| compound | space group | theory | magnetic moment per atom [μB/atom] |
|---|---|---|---|
| Hf2ZrN4 | No. 62 | HSE06 hybrid DFT | 0.00 |